When a freestanding sheet of antimony telluride (space group R-3m, rhombohedral) (1 layer) is calculated with r2SCAN+rVV10, the E_vac − E_VBM is 5.04 eV.
When the (100) surface of Pd2Ni5 (space group C2/m) (12.0 Å film) is calculated with DFT (PBEsol), the nearest-neighbor distance averaged over all atoms is 2.469 Å, the film thickness (nucleus to nucleus) is 11.05 Å and the minimum distance between any two atoms is 2.411 Å.